formula	symmetry	case	functional	remark	result	measured
antifluorite disodium telluride	-	-	revPBE	doubtful: it includes the strain energy of another functional's geometry	formation energy -0.9 eV/atom	formation enthalpy -84 kcal/mol (298 K)
3R-niobium(IV) selenide	-	isolated sheet, 3 layers thick	LDA	doubtful: the k-mesh, or the interpolation on it, may be too coarse	near-Fermi-level density of states (DOS, window half-width ≈ 0.2 eV) 0.875 states/eV per atom	-
cubic Ru4AlGe3	#229	-	GGA-PBE	-	transverse acoustic velocity vT in polycrystalline form 2.826 km/s; Debye temperature from elastic constants 393.8 K	-
germanium(II) telluride	-	(11-20) slab, thickness ≈ 8 Å, Pb substituted for the outermost Ge	rev-vdW-DF2	-	ionization energy 4.4 eV	-
zinc-blende AlAs	F-43m	Si substituting for As, 1 in 27	GGA-PBE	-	substitutional energy 2.1 eV	-
monoclinic ordered Al0.5Ga0.5N	#8	-	GGA-PBEsol	-	formation energy -1.0 eV/atom	-
trigonal BAl3P2As2	#156	Pb on the B site, 1/4 substitution	r²SCAN	-	substitutional energy 0.0 eV	-
PdAu	-	(11-20) film, about 8 Å thick, with Zn for the outermost Au	GGA-PBEsol	-	⟨dNN⟩ 2.629 Å; substituent–host nearest-neighbor distance in the film 2.582 Å	-